DFT results

As measured, K2Ca(CO3)2 (R-3m) has a = 5.382, c = 18.156 Å (bütschliite). According to BLYP, K2Ca(CO3)2 (R-3m) has a lattice parameter a of 5.470 angstrom and a lattice constant c of 18.939 angstrom.